| compound | symmetry | case | functional | remark | result |
|---|---|---|---|---|---|
| aqueous-phase reaction of F⁻ with SiH(SiH3)2-SiH3 (Si cluster model) that breaks the Si-Si bond | - | A-type (associative) path, +1 explicit H2O, 1 M etchant | PBE0-D3(BJ)/SMD//B3LYP-D4 | this method missed its lab check; the change with temperature is unreliable; with so few waters the barrier may be far off | log10 of the Eyring rate constant per bond (s⁻¹) at 80 °C and 1 M etchant -0.7 |
| monoclinic hafnium(IV) oxide | No. 14 | Al on the Hf site neighboring a vacant O site, 3-fold Hf-coordinated O site, mean distance 2.08 Å, total magnetic moment 1 μB for q = 0 and 0 μB for q = -1, metastable configuration for q = -1 | hybrid DFT (HSE06) | - | (-1/0) CTL above the VBM 4.85 eV; (-1/0) CTL below the CBM 0.87 eV |
| amorphous Ga-Zn-O with Ga:Zn = 1:1 | - | O atom (bonded to 2 Ga and 1 Zn; 2.59 Å from the defect) at an O vacancy (charge 0; the missing O was bonded to 2 Ga and 1 Zn; nearest metals Ga at 1.4 Å, Zn at 1.8 Å, Ga at 2.0 Å, Zn at 3.1 Å and Zn at 3.2 Å) | DFT (r2SCAN) | not checked against measurements; a learned potential made the glass; with the core hole its sign may differ | O 1s XPS binding energy shift (initial-state approximation) referenced to the mean of all O sites in the defect-free film -0.42 eV; defect-induced initial-state shift in the O 1s binding energy of the same atom 0.26 eV |
| beta-Si3N4 | P63/m | Hf on Si's site next to interstitial O, net spin 1 μB at charge -1 and 0 μB at charge -2, in a metastable form at charge -2 | hybrid DFT (HSE06) | one charge is never the lowest (negative U) | offset ΔQ of the potential energy curve minima for charge states -1 and -2 3.01 amu^½ Å; largest atomic displacement between the -1 and -2 charge states 0.26 Å |
| α-cristobalite SiO2(101) with 4.9 NH2 per nm² | - | C atom (in C4H10AlO; bonded to 3 H and Al) of the adsorbed product of the step N-H* + AlMe2(OiPr) → N-AlMe(OiPr)* + CH4, coverage 0.61 per nm² | HSE06 ΔSCF on r2SCAN+rVV10 geometries | not checked against measurements; one of several forms of this termination; the surface is metastable, as it has a lower form; the product may have lower forms | ΔEB(C 1s) relative to gaseous Me2AlOiPr (reference C bound to 3 H and Al) -1.73 eV |
| MgZnO2 | Pmc21 | W on Zn's site, an ordered alloy | DD-RSH-CAM | - | nearest-neighbour distance dNN of W (neighbour: O), charge +1 1.93 Å; off-center displacement of W (charge state +1) 0.33 Å; nearest-neighbour distance dNN of W (neighbour: O), charge 0 1.79 Å; off-center displacement of W (charge state 0) 0.41 Å |
| Ge (germanium) | - | substitutional Nb, neutral charge state, 1 unpaired electron, off-site Nb, resembling a vacancy–interstitial pair, defect concentration 1 × 10²⁰ cm⁻³ | HSE06 (partly with r2SCAN force constants) + T-matrix and Boltzmann transport | the same calculation in r2SCAN missed its lab check; leaves out scattering by the defect's spin or reorientation; rough, as its electronic state depends on the k-points | mean defect-induced phonon scattering rate at 0.5 THz 0.086 ns⁻¹; mean defect-induced phonon scattering rate at 1 THz 1.6 ns⁻¹; mean defect-induced phonon scattering rate at 1.5 THz 18 ns⁻¹; mean defect-induced phonon scattering rate at 2 THz 90 ns⁻¹; mean defect-induced phonon scattering rate at 3 THz 140 ns⁻¹; mean defect-induced phonon scattering rate at 4 THz 140 ns⁻¹ |
| α-phase Al2O3(0001) surface after hydroxylation, with an areal density of bridging OH of 15.3 nm⁻² | - | reaction O-H* + MoF6 → O-MoF5* + HF (first ligand exchange), 1.37 nm² supercell | HSE06-D3(BJ)//r2SCAN+rVV10 | r2SCAN+rVV10 missed its lab check on barriers | forward barrier, highest climb from a minimum to a saddle point 0.19 eV; reverse activation barrier, largest minimum-to-saddle rise 1.10 eV |
| baddeleyite (zirconium(IV) oxide) | - | F on the O site neighboring Hf on the Zr site, charge 0, spin 1/2, on the O site with 3 Zr at a mean 2.09 Å, about C1 symmetry, nucleus: Zr with 6 O at 2.12 to 2.26 Å and 1 F at 2.23 Å, with the most spin | DD-PBE0 on HSE06 geometries | - | atomic spin population (Voronoi partitioning) 0.386 electrons |
| Sn 5-mer on Si(111) with a complete CH3 termination of one CH3 on every top Si atom | - | lowest-energy structure found, unreacted with the surface | DFT (PBEsol) | the same calculation in r2SCAN+rVV10 missed its lab check; the program warned about an electronic state | per-atom atomisation energy of the adsorbed cluster into gas-phase atoms, leaving the clean slab 2.74 eV |
| GaP (gallium monophosphide) | - | Mg on the Ga site neighboring a vacant P site, charge -1, spin 1/2, about Cs symmetry, nucleus: Ga with 4 P at 2.36 to 2.37 Å, 3.98 Å from the atom with the most spin | r2SCAN on HSE06 geometries | - | atomic spin population (Voronoi partitioning) 0.015 electrons |
| formation of MoO(CH2CHCHCH2)2 and N2 from Mo(CH2CHCHCH2)2 and N2O by gas-phase O-atom transfer | - | - | ωB97X-D3(BJ) | - | r(Mo–O) for the bond formed in the first product 1.65 Å; first-product Mayer bond order for the newly created Mo–O bond 2.05; Mo Hirshfeld charge (first product) 0.65 e |
| shorted capacitor of wurtzite Al0.67Sc0.33N (0001) on Pt(111) and under W-ended WN(0001) | - | 8 cation planes thick, ordered alloy with zigzag chains of the rarer cation, fcc Pt and NiAs-type WN strained to fit the film, abrupt single-domain model, at the bottom electrode | r2SCAN+rVV10 | this method missed its lab check; includes any change in the interface's bonding | ΔΦB for electrons (P away from electrode − P toward electrode) -0.43 eV; effective screening length of the electrodes -0.017 Å |
| the reaction NH* + O* → OH* + N* on Ir(100) | - | - | harmonic transition-state theory on RPBE//rev-vdW-DF2 | - | lg(kf/s⁻¹) at 200 °C, site-normalised, unit coverages 8.9; lg(kf/s⁻¹) at 300 °C, site-normalised, unit coverages 9.5; lg(kf/s⁻¹) at 400 °C, site-normalised, unit coverages 10.0; log10 of the backward rate constant in site⁻¹ s⁻¹ at 300 °C and unit coverages 10.7 |
| wurtzite AlN | P63mc | Ge on Al's site next to Zn on Al's site, charge +1, spin 1/2, about C1 symmetry, nucleus: Al with 4 N at 1.87 to 1.90 Å, 1.9 Å from the atom with the most spin, the lower in isotropic coupling's size of 2 such | r2SCAN on HSE06 geometries | - | ²⁷Al quadrupolar coupling constant 4.59 MHz; atomic spin population (Voronoi partitioning) -0.003 electrons |
| transition state 2 of the aqueous-phase GaF2(H2O)-OGa(OH)2(H2O) + H3PO4 reaction (Ga–O scission, cluster model of Ga2O3) | - | 3 further explicit waters, etchant at 1 mol/L, a path on which the metal first binds the new group; at this point: Ga-O breaks | ωB97M-V/SMD//B3LYP-D4 | - | Ga–O(leaving group) Wiberg bond index 0.07; net atomic charge of the gallium centre from intrinsic atomic orbitals 1.40 e; IAO charge q(O) of the leaving atom -0.83 e |
| Mo(NH2)I4* → Mo(NH)I4* + H* on the Mo/N-terminated β-Mo2N(001) surface | - | - | harmonic transition-state theory on RPBE//rev-vdW-DF2 | close to its periodic image, so may depend on the cell's size | decadic logarithm of the forward rate coefficient in s⁻¹ at 200 °C 1.3; decadic logarithm of the forward rate coefficient in s⁻¹ at 300 °C 3.5; decadic logarithm of the forward rate coefficient in s⁻¹ at 400 °C 5.0 |
| reaction Al(acac)(CH3)2* → Al(acac)(CH3)* + CH3* on Al-terminated Ni2Al3(10-11) | - | acac: acetylacetonate | rev-vdW-DF2 | this method puts whole depositions too far uphill | reaction energy relative to isolated adsorbed species, without coadsorbate interactions -0.31 eV |
| amorphous In-Zn-O with In:Zn = 2:1 | - | nearest metal to an H on metal at interstitial H (charge -1) | r2SCAN ΔSCF | not checked against measurements; a learned potential made the glass; some sites aren't minima in HSE06; some sites include a lasting rearrangement of the glass; most sites probably have a lower form | dispersion (1 s.d.) of indium 3d core-level shifts among the 17 such sites occupied by indium 0.17 eV |
| the aqueous equilibrium [CeF4(H2O)4] ⇌ [CeF4(OH)(H2O)2]⁻ + H2O + H⁺ | - | - | LC-ωPBE-D3(BJ)/SMD//B3LYP-D4 with no outer waters and a literature proton hydration energy | the same calculation in ωB97M-V/SMD missed its lab check; the method's mean absolute error on like measurements is 4.1 log units | acid ionization constant (pK_a) at 25 °C 7.2 |
| rutile TiO2 | P42/mnm | Co on Ti's site, charge 0, spin 1/2, about C1 symmetry, nucleus: O with 2 Ti at 1.87 to 2.07 Å and 1 Co at 1.89 Å, 1.89 Å from the atom with the most spin | hybrid DFT (HSE06) | a lower, rearranged state exists | ¹⁷O principal hyperfine coupling constant (smallest in magnitude) -2.78 MHz; principal component of A(¹⁷O) with the second-largest magnitude 13.4 MHz; oxygen-17 hyperfine interaction tensor eigenvalue farthest from zero -13.9 MHz; core correction A1c to the ¹⁷O Fermi-contact hyperfine coupling -2.72 MHz |
| substitutional Nb on one Al site 2.3 Å below the Al-terminated θ-CuAl2(001) surface | - | - | r2SCAN+rVV10 on rescaled rev-vdW-DF2 geometries | the same calculation in rev-vdW-DF2 missed its lab check on pure metals | energy to replace one aluminum atom with niobium using the elemental solids as reservoirs 0.29 eV; ΔE_seg (this site minus the equivalent site at 4.7 Å depth) 0.18 eV |
| MoOCl3 adsorbed on H-precovered Mo(110) with 10.7 H atoms per nm² | - | supercell area of 1.12 nm² | optB88-vdW//rev-vdW-DF2 | the same calculation in rev-vdW-DF2 missed its lab check on clean surfaces; it may split as it lands; an adsorbed state may be short-lived | adsorption energy difference from the bare surface (positive if weaker) 1.04 eV |
| ZrSiO4 | I41/amd | F on O's site next to interstitial H, charge +1, spin 1/2, about C1 symmetry, nucleus: H with 1 O at 0.99 Å, part of the defect, 2.83 Å from the atom with the most spin | hybrid DFT (HSE06) | this charge is never the stable one | weakest principal component of the ¹H hyperfine interaction 2.59 MHz; median-magnitude eigenvalue of A(¹H) 2.80 MHz; largest-magnitude principal value of the ¹H hyperfine tensor 11.5 MHz |